DFT results

* O vacancy with 2 N in place of 2 O beside it near the interface of orthorhombic Hf0.5Zr0.5O2(100) on amorphous Al2O3, z = 0.7 Å into amorphous Al₂O₃, with z = 0 at interface 1: HSE06 (remark: one site in one model; a lower structure may be missing; not checked against measurements) passivation reaction energy (negative if exothermic) exchanging atoms with N2 molecules and O2 molecules (Fermi level at mid-gap of orthorhombic Hf0.5Zr0.5O2) 8.51 eV